{"compound": "rock salt Al0.75Sc0.25N with Hf on 2.08% of the cation sites and C on 2.08% of the anion sites", "system": "stress-free, one quasi-random Al35Sc12HfCN47 cell", "method": "DFT (PBEsol)", "remark": "the same calculation in r2SCAN+rVV10 missed its lab check", "energy above the wurtzite phase [meV per formula unit]": 69.5}
{"compound": "nickel interstitial in amorphous Y₂O₃", "system": "cell average, taking the minimum-energy configuration from each cell", "method": "HSE06 on r2SCAN geometries", "remark": "not checked against measurements; a learned potential made the glass; an electronic state is unsure", "(+/0) CTL above the VBM [eV]": 3.63}
{"compound": "β-Si₃N₄(0001) surface terminated with 6.0 NH₂ and 6.0 NH per nm²", "system": "band of the less bonded N-H stretch of hydrogen-bonded NH2 bonded to Hf and Si (one mode per cell) at the reacting site before the step N-H* + N-HfCl3* → (N)2HfCl2* + HCl (earlier: HfCl4 binds at N-H and loses Cl as HCl), slab model with a cell area of 1.5 nm²", "method": "r2SCAN+rVV10", "remark": "not checked against measurements", "IR band intensity per simulation cell (electric field along the surface normal) [km/mol]": 0.7}
{"compound": "amorphous In-Ga oxide (In:Ga = 3:1)", "system": "O atom (neighbours Ga at 1.89 Å (which has 4 O), Ga at 1.97 Å (4 O), In at 2.23 Å (6 O), In at 2.43 Å (5 O); 3.97 Å from the defect) at an O vacancy (charge +2; the missing O was bonded to 2 In and 2 Ga; nearest metals Ga at 2.0 Å, Ga at 2.1 Å, In at 2.6 Å, In at 2.7 Å and In at 3.6 Å), 1 eV broadening, energy scale calibrated to ZnO's measured peak", "method": "r2SCAN with a full core hole", "remark": "such values missed their lab check; a learned potential made the glass", "oxygen K-edge XAS onset (0.25 Mb cross-section threshold) [eV]": 532.60, "O K-edge absorption centroid position in the 528–548 eV window [eV]": 538.31, "location of the 1st of 2 maxima in the O K-edge absorption cross-section [eV]": 534.5, "O K-edge absorption peak energy (2nd of 2 peaks) [eV]": 539.2}
{"compound": "a-SiO₂ on a-InGaZnO₄ (model 2)", "system": "O atom (bonded to 1 H at 0.98 Å, 1 In at 2.06 Å and 1 Ga at 2.12 Å; bonded to the added H; 1.6 Å into the amorphous InGaZnO4 from the interface) at a Ga vacancy with added H (charge +2; spin moment 2 μB; 2.2 Å into the amorphous InGaZnO4 from the interface) in a stack", "method": "HSE06 ΔSCF", "remark": "atoms' shifts narrowly missed their lab check; one small model of the interface; the mean of any spin-split line; includes a wider rearrangement of the stack; atoms move off their sites", "change in the same atom's O 1s binding energy on introducing the defect [eV]": 1.77}
{"compound": "gas-phase reaction e + WHCl₅ → WHCl₄ + Cl⁺ + 2e", "method": "CCSD(T)//ωB97X-D3(BJ)", "remark": "not checked against measurements", "thermodynamic threshold energy at 0 K [eV]": 15.07}
{"compound": "hydroxylated wurtzite ZnO(0001), with 5.6 bridging OH per nm²", "system": "band of the bend of OH bonded to Hf and Zn (the higher in wavenumber of 2 such; one mode per cell) at the reacting site after the step O-H* + HfCl4 → O-HfCl3* + HCl, 1.1 nm² cell", "method": "rev-vdW-DF2", "remark": "such values missed their lab check in r2SCAN+rVV10; the slab has an unscreened polarization field; the product may have lower forms", "harmonic frequency [1/cm]": 1279}
{"compound": "gas-phase dissociative electron attachment e⁻ + Cu(nacnac)(N2) → Cu(N2)⁻ + nacnac", "system": "nacnac: N,N'-dimethyl-2,4-pentanediiminato", "method": "PBE0-D3(BJ)//ωB97X-D3(BJ)", "remark": "not checked against measurements", "thermodynamic threshold energy at 0 K [eV]": 2.91}
{"compound": "BN", "space_group": "F4̄3m", "system": "knocked-on boron atom, PKA coordinated by 4 N, 184-atom supercell, 0 K, recoil direction [-1 0.15 0.55], 46° from the direction to a bonded neighbor, impact parameter 0.7 Å with the N atom 2.9 Å ahead, single trajectory, PKA energy 97.2 eV", "method": "HSE06 on r2SCAN geometries", "remark": "not checked against measurements", "maximum potential energy along the trajectory relative to the perfect crystal [eV]": 81.49}
{"compound": "180° ferroelectric domain wall lying in the (101̄0) plane of wurtzite Ga₀.₈₃₃La₀.₁₆₇N", "system": "IDB* zigzag wall, one random alloy configuration, 216-site supercell", "method": "r2SCAN+rVV10", "mean bond length d_av of Ga away from the domain wall [Å]": 1.972, "mean bond length d_av of La away from the domain wall [Å]": 2.383, "mean Ga bond length at the domain wall [Å]": 1.965, "mean La bond length at the domain wall [Å]": 2.390}
{"compound": "InGaZnO₄ (amorphous, surface OH: 6.9 nm⁻²)", "system": "band of the bend of OH bonded to two Zn (the lower in wavenumber of 2 such; one mode per cell) at the reacting site after the step O-H* + MoO2Cl2 → O-MoO2Cl* + HCl, slab model with a cell area of 1.2 nm²", "method": "r2SCAN+rVV10", "remark": "one small patch, and a learned potential made the glass; the product may have lower forms", "contrib. of named motion to band [%]": 78}
{"compound": "gaseous SiH3(NiPr2)", "system": "name: (diisopropylamino)silane (DIPAS)", "method": "binary-encounter-Bethe (BEB) theory on G0W0 levels//ωB97X-D3(BJ)", "remark": "not checked against measurements", "total electron impact ionisation cross-section at 70 eV [Å²]": 24.4, "total electron impact ionisation cross-section at 100 eV [Å²]": 23.5, "total electron impact ionisation cross-section at 200 eV [Å²]": 18.3, "total electron impact ionisation cross-section at 500 eV [Å²]": 10.6, "total electron impact ionisation cross-section at 1000 eV [Å²]": 6.39}
{"compound": "O-decorated •Si≡Si_3 center in the near-interface region of a Si₂N₂O/Si(001) stack", "system": "Si side of interface 2, d = 1.0 Å", "method": "HISS", "remark": "one site in one model; the site was built around H, so may be tight; a lower structure may be missing; the passivant also bonds to other atoms; not checked against measurements", "binding energy E_b referenced to an isolated O atom, positive for a bound state, with the defect charge unchanged at -1 [eV]": 6.87, "energy required to remove O as a free atom with E_F at the top of the Si valence band [eV]": 5.52, "E_bind (isolated O atom reference, E_F = E_V + E_g/2 of Si, > 0 if bound) [eV]": 6.31, "dissociation energy to release a free O atom with the Fermi level at the CBM of Si (positive if bound) [eV]": 6.87}
{"compound": "fourth transition state in the aqueous cleavage of the Si-O bond of Si-OH at a corner of the cube Si8O12, whose other corners bear H (a cluster model of SiO2) by water", "system": "3 further explicit waters, in pure water, associative path; at this point: Si-O breaks", "method": "ωB97M-V/SMD//B3LYP-D4", "Wiberg bond index (WBI) for the Si-O bond to the departing group": 0.22, "intrinsic atomic orbital partial charge on the central silicon atom [e]": 1.91, "partial charge on the leaving oxygen from intrinsic atomic orbital analysis [e]": -0.75}
{"compound": "low quartz (SiO₂)", "system": "N-N pair (N_O–N_O), lowest-energy configuration for each charge state", "method": "r2SCAN meta-GGA", "remark": "the supercell may bias an open shell's anisotropy; depends on the cell's size; not checked against measurements", "rate of change of the formation energy with equibiaxial tensile strain in (001), charge +1, Fermi level at the top of the valence band [meV/%]": 141, "dE_f/dε for uniaxial stress ∥ [100] (ε > 0 in tension, q = +1, E_F = E_VBM, min. over orientations) [meV/%]": -4, "maximum strain derivative of the defect formation energy over orientations, uniaxial tension along [100], charge state +1, Fermi level at the VBM [meV/%]": 136}
{"compound": "GaN", "system": "Sc-Li pair (Sc_Ga–Li_Ga), total magnetic moment 2 μB for q = 0 and 1 μB for q = -1", "method": "HISS", "remark": "the spin is unsure; such values missed their lab check", "reorganisation energy λ for q = 0, starting at the q = -1 equilibrium geometry [eV]": 0.76, "Huang–Rhys factor in charge state 0, starting from the geometry of charge state -1": 18, "effective phonon energy at charge 0, 0/-1 configuration coordinate [meV]": 38, "reorganisation energy λ for q = -1, starting at the q = 0 equilibrium geometry [eV]": 0.88, "Huang–Rhys factor in charge state -1, starting from the geometry of charge state 0": 18, "effective phonon energy at charge -1, 0/-1 configuration coordinate [meV]": 44}
{"compound": "a parallel bilayer of Sb2Te3 in AbCaB AbCaB stacking", "system": "sites lettered from the bottom, anions in capitals", "method": "r2SCAN+rVV10", "remark": "not checked against measurements", "E_VBM − E_vac (top-side vacuum, k at 0.08 of Γ→K) [eV]": -4.893, "layer-projected weight of the valence band maximum (VBM) on layer 1 from the bottom [%]": 50, "layer-projected weight of the valence band maximum (VBM) on layer 2 from the bottom [%]": 50, "conduction band edge position E_c relative to the upper vacuum level, at 0.14 of the way from the zone center to M [eV]": -4.237, "proportion of the conduction-band-edge state localised in layer 1 from the bottom [%]": 50, "proportion of the conduction-band-edge state localised in layer 2 from the bottom [%]": 50}
{"compound": "scission of a ring bond in cyclo[CCCHCH(O)CH]*, yielding CHCCCHCHO*, on Ir(100)", "method": "harmonic transition-state theory on rev-vdW-DF2", "remark": "this method missed its lab check on barriers", "base-10 logarithm of the forward reaction rate constant in s⁻¹ at 200 °C": 3.2, "base-10 logarithm of the forward reaction rate constant in s⁻¹ at 300 °C": 5.1, "base-10 logarithm of the forward reaction rate constant in s⁻¹ at 400 °C": 6.4, "log10 k_r (s⁻¹) for the reverse reaction at 300 °C": 0.3}
{"compound": "Si(100)-(2×1), with one NH2 and one H on each dimer, and every NH2 on the same side of the row", "system": "etch step (*Si)2(*SiH)Si(NH2) + HCl(g) → (*Si)2SiCl(NH2) + *SiH2 (HCl breaking the Si-Si dimer bond), 1.18 nm² cell", "method": "transition-state theory on r2SCAN+rVV10", "remark": "this method missed its lab check on barriers; a higher saddle may lie on the way", "log10 of the reaction rate per free site in s⁻¹ from the gas phase at 1 Torr and 250 °C": -2.0, "log10 of the reaction rate per free site in s⁻¹ from the gas phase at 1 Torr and 600 °C": 0.1}
{"compound": "a shorted capacitor of polar (Pca21) HfO2 (111) between Ru(0001) electrodes", "system": "6 cation planes thick, hcp Ru strained to fit the film, abrupt single-domain model, polarization counted from cubic fluorite, with 1 O removed for each outermost cation at its top interface, polarized away from the top interface, at the interface that the polarization points toward", "method": "r2SCAN+rVV10", "remark": "not checked against measurements", "distance between the film's outermost cation plane and the first electrode plane [Å]": 2.78, "first-layer buckling of the electrode [Å]": 0.15, "net Bader charge on the half of the electrode adjacent to the interface [e/nm²]": -0.90, "average net Bader charge of the outermost O in the film [e]": -1.27, "maximum vertical offset Δz of the film's O from its outermost cations (positive toward the electrode) [Å]": 0.77}
{"compound": "GaP", "space_group": "F4̄3m", "system": "Ga-site Mg at the Ga core of the 90° Lomer dislocation, Burgers vector 1/2⟨110⟩, line along ⟨110⟩, glide plane (001), core structure: 5/7 ring, one defect per 15.4 Å of line", "method": "HSE06 on r2SCAN geometries", "remark": "not checked against measurements; includes the potential of a charged line, which depends on the cell; the crystal between the cell's cores is strongly sheared", "core-site defect level (+1/-1) above bulk E_v [eV]": 0.72}
{"compound": "HfZrO4", "space_group": "Pc", "system": "F on O's site next to La on Hf's site, an ordered alloy, in its lowest form at each charge", "method": "HSE06 hybrid DFT", "remark": "not checked against measurements", "V_rel (q = 0) [Å3]": 13.7, "dE_f/dε for biaxial strain in the (001) plane, tension positive, q = 0 [meV/%]": -251, "slope of defect formation energy vs. axial tensile strain, uniaxial stress in the [100] direction, q = 0 [meV/%]": -67}
{"compound": "short-circuited metal-insulator-metal stack (metal: Pt(111), insulator: wurtzite AlN(0001))", "system": "8 cation planes thick, fcc Pt strained to fit the film, abrupt single-domain model, with 1 N added for each outermost cation at its top interface, at the top electrode", "method": "r2SCAN+rVV10", "remark": "this method missed its lab check; an electrode reconstructed; includes any change in the interface's bonding", "ΔΦ_B for electrons (P away from electrode − P toward electrode) [eV]": 1.74, "effective screening length λ_eff [Å]": 0.059}
{"compound": "gas-to-solid reaction forming one W(s) from WCl₅(g) and 5/4 N₂H₄(g), with 5/4 N₂(g) and 5 HCl(g) as by-products", "method": "CCSD(T) with measured sublimation enthalpies", "298 K reaction enthalpy [eV]": -1.37}